We ran DFT-PBEsol on the band of the Si-O stretch of OH bonded to Si (mixed with the motion of the slab's own bonds; bend of OH bonded to Si; 5 modes per cell) at the reacting site before the step O-Ru(C5H5)* + HCOOH → O-Ru(O2CH)* + CpH (earlier: RuCp2 binds at O-H and loses Cp as CpH) on hydroxylated (101) face of α-cristobalite SiO2 with 4.9 OH nm⁻² present as single silanols (1.6 nm² cell) (remark: not checked against measurements) and found that its infrared intensity (per cell, field normal to the surface) is 220 km/mol. When the band of the Si-H stretch of SiH bonded to B, two Si and Sn (one mode per cell) at the reacting site after the step BH3(g) → BH2* + H* (at the two atoms of one dimer (bare Si and bare Sn)) on pristine Si(001)(2×1) (2.4 nm² cell) is calculated with rev-vdW-DF2 (remark: not checked against measurements; the product may have lower forms), the infrared intensity (per cell, field normal to the surface) is 3.9 km/mol.